Q: What does PBEsol give for copper substituted for silicon at the Σ11 (113)[1-10] symmetrical tilt grain boundary in fluorite-structured CoSi<sub>2</sub> (1 solute atom per 0.94 nm²) (remark: not checked against measurements)?
A: The segregation energy at the most stable site, relative to a substitutional site in bulk CoSi<sub>2</sub> (negative = favorable segregation) is -1.22 eV.